DFT results

At the r2SCAN+rVV10 level, CuV4Te8 [F-43m] shows a states at Fermi level with spin-orbit coupling of 0.26 per eV per atom.

At the r2SCAN+rVV10 level, PbTe3 [P4/nmm] shows a states at Fermi level with spin-orbit coupling of 0.47 per eV per atom.

According to DFT-r2SCAN, Ca3AgAl3Sn2 [P-62m] has a states at Fermi level with spin-orbit coupling of 0.22 per eV per atom.

According to DFT-r2SCAN, Nb12PtAu3 [Pmmm] has a states at Fermi level with spin-orbit coupling of 1.45 per eV per atom.

At the DFT-r2SCAN level, MoPt2GeSi2 [Pmc21] shows a states at Fermi level with spin-orbit coupling of 0.19 per eV per atom.

At the DFT-r2SCAN level, ScCu8Au3 [P3m1] shows a states at Fermi level with spin-orbit coupling of 0.33 per eV per atom.

At the DFT-r2SCAN level, Hf2NbSb [P4/mmm] shows a states at Fermi level with spin-orbit coupling of 0.59 per eV per atom.

According to DFT-r2SCAN, Pd4PtIn5 [P4/mmm] has a states at Fermi level with spin-orbit coupling of 0.31 per eV per atom.

At the DFT-r2SCAN level, PdPt3Ge2 [Pmc21] shows a states at Fermi level with spin-orbit coupling of 0.17 per eV per atom.

At the r2SCAN+rVV10 level, Cr5Te8 [P-3m1] shows a states at Fermi level with spin-orbit coupling of 0.31 per eV per atom.

At the DFT-r2SCAN level, Co5Ir3 [Cmmm] shows a states at Fermi level with spin-orbit coupling of 0.87 per eV per atom and a cohesive energy with spin-orbit coupling of 5.23 eV/atom.

At the DFT-r2SCAN level, Fe4Rh2Pd2Pt [C2/m] shows a states at Fermi level with spin-orbit coupling of 0.59 per eV per atom.